monoclinic HfO2 (P21/c), -2.25% biaxial strain in the (001) plane; PBEsol; ⟨σ∥⟩ (tension positive) -10.30 GPa
Al₃In₂N₄Sb (Imm2, orthorhombic); optB88-vdW; average volume per atom 16 Å³/atom
Sn₂SiGeO₈ (Pmma, orthorhombic); PBEsol; average volume per atom 10 Å³/atom
Ru₂Mo₃V₄ (P3̄m1, trigonal); LDA; near-Fermi-level density of states (DOS, window half-width ≈ 0.2 eV) 0.735 states/eV per atom
Li₅La (F4̄3m, cubic); PBEsol; ΔHf 0.1 eV atom⁻¹
RuTi₆TeSe (P6̄, hexagonal); PBEsol; ΔHf -0.6 eV atom⁻¹
Sc₂Mg₃O₆ (R3m, rhombohedral); HSE06; average volume per atom 12 Å³/atom
Al₃MgEu (I4̄m2, tetragonal); WC; near-Fermi-level density of states (DOS, window half-width ≈ 0.2 eV) 0.672 states/eV per atom; spin polarisation near the Fermi level 60.48 %; max. atomic spin moment ms 6.710 Bohr magnetons
Cu5Ni3 (Cmmm); PBEsol; ΔHf 0.0 eV atom⁻¹
TaGe₂ (C2/m, monoclinic); PBEsol; near-Fermi-level density of states (DOS, window half-width ≈ 0.2 eV) 0.534 states/eV per atom
Nb₁₃LiO₃₃ (C2/m, monoclinic), shear strain of +2.25% between the [100] and [010] directions; HISS (remark: doubtful: the cells may differ in a second way, such as a distortion that only some of them made, so their differences needn't come from the stated change); calculated lowest direct bandgap 4.468 eV; hole effective mass mh* harmonically averaged over directions 6.750 m₀
Al₃NiRhPt (P4mm, tetragonal), -2.4% uniaxial deformation along [110]; HISS+SOC; calculated band-gap energy 0.0 eV